First-principles data

CO2 adsorbed on Si(100)-(2×1), with one NH2 and one H on each dimer, and every NH2 on the same side of the row (coverage 0.85 per nm², intact) was studied in r²SCAN+rVV10 (remark: at best metastable, as a reacted form is lower in r2SCAN+rVV10), where its shortest hydrogen bond (N-H···O, from the surface's H to the acceptor) equals 2.29 Å and its largest change in C-O bond length on adsorption equals 0.003 Å.